{"formula": "SnO (tin monoxide)", "sg": "I4/m", "case": "+2.4% biaxial strain in the (100) plane, other dimensions held", "xc": "DFT-HSE06", "calculated band gap [eV]": 1.9, "lab value": "unstrained SnO (P4/nmm): band gap 0.7 eV"}
{"formula": "B6P3AsSb2", "sg": "P3m1", "xc": "GW (G0W0@HSE06)", "calculated band gap [eV]": 1.0}
{"formula": "ordered Sn0.25Ge0.5Si0.25Se2", "sg": "P-4", "case": "+0.5% biaxial strain in the (100) plane", "xc": "DFT-HSE06", "calculated band gap [eV]": 2.7}
{"formula": "AlGaZnS4", "sg": "I-4", "xc": "HSE06@PBE", "calculated band gap [eV]": 4.0}
{"formula": "Cu3Al3SeS5", "sg": "P31m", "xc": "DFT-HSE06", "calculated band gap [eV]": 2.2}
{"formula": "BiCuSb", "sg": "I4mm", "xc": "HSE06+D3(BJ)", "calculated band gap [eV]": 0.0}
{"formula": "In3Lu3Se2S4", "sg": "P1", "xc": "PBE0", "calculated band gap [eV]": 1.8}
{"formula": "SnAuPd2", "sg": "P4/mmm", "xc": "r2SCAN+SOC", "calculated band gap [eV]": 0.0}
{"formula": "KNp2Te6", "sg": "Immm", "xc": "DFT-PBEsol", "calculated band gap [eV]": 0.0}
{"formula": "CsMnBr3 (cesium manganese bromide)", "sg": "P6_3/mmc", "case": "+2% biaxial strain in the (0001) plane", "xc": "PBEsol+DMFT", "remark": "not the ground state", "calculated band gap [eV]": 4.4}
{"formula": "Ga2In2BAs5", "sg": "R3m", "xc": "DFT-PBEsol", "calculated band gap [eV]": 0.0}
{"formula": "SrAuO2", "sg": "C2/m", "case": "-1.5% uniaxial strain along [010], other dimensions held", "xc": "DFT-HSE06", "remark": "doubtful: the k-points may have missed a band edge, or a crossing of bands", "calculated band gap [eV]": 3.0}
{"formula": "Al2Ga5P4Sb3", "sg": "R3m", "xc": "DFT-r2SCAN", "calculated band gap [eV]": 0.0}
{"formula": "TlNO2 (thallium nitrite)", "sg": "P3_121", "case": "+2.4% biaxial strain in the (0001) plane, other dimensions held", "xc": "GLLB-SC", "calculated band gap [eV]": 3.7}
{"formula": "NbTaPb4O9", "sg": "P3c1", "xc": "DFT-r2SCAN", "calculated band gap [eV]": 2.4}
{"formula": "In2Al3N5", "sg": "C2/m", "case": "+2% biaxial strain in the (001) plane", "xc": "GW (G0W0@r2SCAN)", "calculated band gap [eV]": 3.0}
{"formula": "L12 Pd3V", "case": "+4.5% uniaxial strain along [001], other dimensions held", "xc": "WC", "calculated band gap [eV]": 0.0}
{"formula": "Al4Cu5Ta", "sg": "P4/mmm", "xc": "rSCAN", "calculated band gap [eV]": 0.0}
{"formula": "ordered Si0.2Ge0.8", "sg": "R-3m", "xc": "MS-PBEl", "calculated band gap [eV]": 0.5, "lab value": "Si0.2Ge0.8 (alloy, Fd-3m): band gap 0.86 eV (single crystal)"}
{"formula": "SmNaSe2", "sg": "R-3m", "xc": "DFT-PBEsol", "calculated band gap [eV]": 0.0}
{"formula": "KHCl2", "sg": "P21/m", "xc": "DFT-HSE06", "calculated band gap [eV]": 6.8}
{"formula": "CuMnWReTa4", "sg": "Pmm2", "xc": "DFT-r2SCAN", "calculated band gap [eV]": 0.0}
{"formula": "UB2C", "sg": "R-3m", "xc": "PBEsol+SOC", "remark": "doubtful", "calculated band gap [eV]": 0.0, "lab value": "band gap 0 eV (β, rhombohedral, a metal, no gap)"}
{"formula": "Nb3Ru", "sg": "Pm-3n", "case": "-1% uniaxial strain along [111]", "xc": "DFT-HSE06", "calculated band gap [eV]": 0.0}